DFT results

optB88-vdW run on Pt4SiGe3 (Pm), +3% biaxial strain in the (001) plane, other dimensions held finished: calculated E_gap = 0.00 eV
PBE0 run on tetragonal PbTiO3 (P4mm), +1.5% biaxial strain in the (100) plane, other dimensions held finished: calculated E_gap = 3.65 eV
GW (G0W0 from PBEsol) run on AlB3N4 (Pm), uniaxial [100] strain of +2% finished: calculated E_gap = 4.32 eV
DFT-PBE run on AlLiSi (P4/nmm) finished: calculated E_gap = 0.00 eV